compound; symmetry; system; measured; theory; remark; result
orthorhombic Al4GaN5(001) surface; Immm; 7.2 Å film; -; LAK; -; ionization energy 4.67 eV
monoclinic SnGe3Si; Cm; neutral Ge on the Si site (site 2 of 2), 30-atom cell; -; DFT (r2SCAN); -; "mean outward shift of the defect site's first shell of neighbours 0.042 Å; largest shift of a host atom 0.043 Å"
monoclinic Zn3AlAu2Sc3; Cm; -; -; r2SCAN+SOC; -; volume 17.7 Å³/atom
rhombohedral lithium niobate; R3c; Ir at the Nb position, 1 in 8; undoped LiNbO3 (R3c): band gap = 4.0 eV (approximate); DFT (PBEsol); -; "theoretical widest gap near the Fermi level 1.375 eV; theoretical gap between filled and empty levels 0.000 eV"
rhombohedral Fe4Mn3; R3m; -; -; DFT (PBEsol); not the ground state; "density of states within about 0.4 eV of the Fermi level 1.506 states/eV per atom; spin polarisation near the Fermi level -0.19 %; largest spin moment on one atom 0.827 μB"
chalcopyrite CuGaTe2; I-42d; -; band gap = 1.18 eV (chalcopyrite); GW (G0W0@PBE); -; "theoretical widest gap near the Fermi level 1.043 eV; theoretical gap between filled and empty levels 1.043 eV"
trigonal MoW3Se3Te5; P3m1; Nb at the W position (next to 6 Se), 1 in 9; -; rVV10; doubtful; "net spin moment of the cell 0.248 μB; largest spin moment on one atom 0.059 μB"
orthorhombic ZrHf2N(100) surface; Cmmm; 7.2 Å film; -; N12; -; theoretical band gap 0.00 eV
monoclinic InSiTe3; C2/m; 2D form, 1 layer; -; TM; -; ionization energy 5.29 eV
tetragonal Au2MgCaBa; I-4m2; Ag at the Mg position, 1 in 5; -; DFT (r2SCAN); -; "lattice constant a 4.587 Å; lattice constant c 13.22 Å; mean distance from the doped site to its 8 nearest neighbours 3.111 Å; change in volume per atom -0.765 %"
TiTa2Ge3Si3; C2; Hf substituting for Ta, 16.7% Hf; -; DFT (r2SCAN); -; density of states within about 0.4 eV of the Fermi level 0.255 states/eV per atom
tetragonal Al7Ba2Ge; P-4m2; Sn at the Al position (site 3 of 5), 1 in 28; -; DFT (PBEsol); -; density of states within about 0.4 eV of the Fermi level 0.296 states/eV per atom
Ba2NiPtO6; P3m1; -; -; MACE-MPA-0 (machine-learned potential); doubtful; "shear modulus (Hill average) 28.89 GPa; Young's modulus (Hill average) 78.01 GPa; highest zone-centre vibration of the computed cell 597.9 cm⁻¹; energy of mixing from BaNiO3 and BaPtO3 in the P63mc structure 4.155 meV/atom; Poisson's ratio (Hill average) 0.350"
tetragonal GaAu2La2(100) surface; P4/mbm; 7.9 Å film; -; DFT (PBEsol); doubtful; density of states within about 0.2 eV of the Fermi level 0.919 states/eV per atom
trigonal RhTiP; P31m; Se at the P position (next to 6 Rh and 3 Ti), 1 in 9; -; DFT (r2SCAN); -; density of states within about 0.4 eV of the Fermi level 0.582 states/eV per atom
rhombohedral Al5In2P3As4; R3m; Si at the P position (next to 4 Al), 1 in 9; -; r2SCAN+D3(BJ)-ATM; -; substitution energy 2.67 eV
InGaP2; Cm; -; -; DFT (r2SCAN); -; volume 22.9 Å³/atom
wolframite-type scandium tantalate; -; Lu at the Ta position, 25% Lu; -; DD-RSH-CAM; -; "theoretical widest gap near the Fermi level 3.353 eV; theoretical gap between filled and empty levels 2.936 eV; net spin moment of the cell 2 μB; largest spin moment on one atom 0.829 μB"
corundum-type titanium(III) oxide; -; Y at the Ti position, 1 in 16; -; PBEsol+DMFT; -; "largest lasting moment of a d shell in the paramagnet 0.310 μB; largest instantaneous moment of a d shell 1.354 μB"
PbBa4At4; -; (001)-oriented slab, about 11 Å thick (on the ordered crystal's own axes), with I for the outermost At; -; HSE12; -; ionization energy 3.30 eV
LaNiBi; F-43m; (110) surface, 7.0 Å film; -; hybrid DFT (HSE06); -; theoretical smallest direct gap 0.267 eV
rhombohedral ZnMg3Ba2; R-3m; -; -; AM05; -; density of states within about 0.4 eV of the Fermi level 0.881 states/eV per atom
monoclinic AuAg3Ca2Ge2S8; P2; -; -; DFT (PBEsol); -; mean electron mass 0.57 m_e
Rh3InGaS2; R-3m; -; -; DFT (PBEsol); -; energy of formation -0.54 eV/atom
tetragonal AlY2CaO; P4/mmm; neutral Ca vacancy defect, 30-atom cell; -; DFT (r2SCAN); -; density of states within about 0.4 eV of the Fermi level 0.368 states/eV per atom
tetragonal WNbTa4(101) surface; P4/mmm; 9.3 Å film; -; r2SCAN+SOC; -; surface energy 2.99 J/m2
monoclinic TaZrHfS6; Cm; 2D form, 2 layers; -; DFT (LDA); -; density of states within about 0.2 eV of the Fermi level 0.338 states/eV per atom
monoclinic SnHfS2Se2; C2; -; -; DFT (r2SCAN); -; "lattice constant a 13.05 Å; lattice constant b 7.495 Å; lattice constant c 7.438 Å"
rhombohedral CrCsTe2; R3m; neutral Cr on the Te site (site 1 of 2), 28-atom cell; -; HISS; -; "theoretical gap between filled and empty levels 0.613 eV; net spin moment of the cell 29 μB; largest spin moment on one atom 4.332 μB"
orthorhombic AuRh2Ba5; Fmmm; Ga at the Au position, 1 in 4; -; DFT (PBEsol); -; density of states within about 0.4 eV of the Fermi level 0.661 states/eV per atom
tetragonal AlPtCoTi; I-4m2; vanadium at the Ti position, 1 in 8; -; DFT (LDA); doubtful: it includes the strain energy of another functional's geometry; substitution energy 1.15 eV
tetragonal Ti4SiBi2(101) surface; I4/mcm; 11.1 Å film; -; r2SCAN+SOC; doubtful: it includes the strain energy of another functional's geometry; surface energy 1.44 J/m2